Calculated properties

Formula & Symmetry & System & Method & Remark & Ionization potential (IP) [eV] \\
\hline
(010) monoclinic InGaAlP$_3$ surface & Cc, #9 & 17.8 Å film & HSE06 & - & 5.79 \\
(100) monoclinic CsThS$_2$F surface & P2$_1$/m, #11 & 7.9 Å film & SOGGA & - & 5.13 \\
TaAsO$_5$ & - & (100) thin film, about 10 Å thick (on the ordered crystal's own axes), with Se for the outermost O & r2SCAN & - & 5.70 \\
(11$\bar{2}$0) trigonal ordered AlAs$_{0.25}$Sb$_{0.75}$ surface & P3m1, #156 & 8.5 Å film & HSEsol & - & 5.53 \\
monoclinic Hf$_2$SnSe$_5$Te & Cm, #8 & atomically thin sheet, 2 layers & HSE06+D3 & doubtful & 5.84 \\
(11$\bar{2}$0) trigonal ordered Cs$_{1.5}$Rb$_{0.5}$NaAs surface & P3m1, #156 & 5.4 Å film & MS-B86bl & - & 1.69 \\
(11$\bar{2}$0) rhombohedral YLuO$_3$ surface & R3c, #161 & 8.5 Å film & WC & - & 5.44 \\
(010) orthorhombic LaTaN$_2$O surface & Pbcm, #57 & 8.4 Å film & HISS & - & 6.12 \\
rhombohedral potassium hexafluoroiridate(V) & R$\bar{3}$m, #166 & (11$\bar{2}$0) surface plane, 15.2 Å film & r2SCAN & - & 7.38 \\
(001) monoclinic SrP$_2$ surface & P2$_1$/c, #14 & 5.9 Å film & sX-LDA & - & 3.92 \\
(100) monoclinic Ba$_2$MgB$_2$S$_6$ surface & C2/m, #12 & 5.0 Å film & LDA & - & 4.42 \\
(100) monoclinic ordered Cd$_{0.4}$Zn$_{0.6}$S$_{0.2}$Se$_{0.8}$ surface & C2, #5 & 13.7 Å film & HISS & - & 6.37 \\
CaSn2Te3 & - & (001) film, about 13 Å thick ({110} on the underlying cubic axes) & LDA & - & 4.96 \\
Sr$_2$NiO$_3$Cl & - & (100) thin film, about 8 Å thick, with Mn for the outermost Ni & r2SCAN & - & 4.21 \\
monoclinic ordered WS$_{1.5}$Te$_{0.5}$ & C2/m, #12 & atomically thin sheet, 1 layer & r2SCAN+SOC & doubtful & 5.79 \\
IrAsTe & P21/c & (001) surface, 12.4 Å film & r2SCAN & - & 4.91 \\
(100) monoclinic ordered In$_{0.5}$Ga$_{0.25}$Al$_{0.25}$Te surface & C2, #5 & 10.5 Å film & HSE06 & doubtful: the cells may differ in a second way, such as a distortion that only some of them made, so their differences needn't come from the stated change & 5.41 \\
Sn2S3Se & Cm & sheet, 2 layers & rev-vdW-DF2 & doubtful & 6.62 \\
(001) cubic SrAuP surface & P2$_1$3, #198 & 9.8 Å film & PBEsol & - & 3.75 \\
(010) monoclinic ordered AlAs$_{0.4}$Sb$_{0.6}$ surface & Cm, #8 & 8.4 Å film & PBEsol & - & 5.05 \\
(001) orthorhombic YTaN$_2$O surface & Pnma, #62 & 11.0 Å film & r2SCAN+rVV10 & - & 5.19 \\
(010) monoclinic lanthanum indium oxide surface & P2$_1$/m, #11 & 4.1 Å film & PBEsol & - & 5.47 \\
(110) orthorhombic cobaltous chromate surface & Cmcm, #63 & 13.4 Å film & r2SCAN & doubtful: the cell isn't fully relaxed & 5.11 \\
(100) tetragonal Cs$_2$MoOF$_5$ surface & I4mm, #107 & 9.7 Å film & r2SCAN & - & 4.85 \\